Calculated properties

Within HSEsol, Y8Ge5S (I-4) is found to have a DOS near E$_F$ (about ±0.4 eV) of 0.613 states/eV per atom.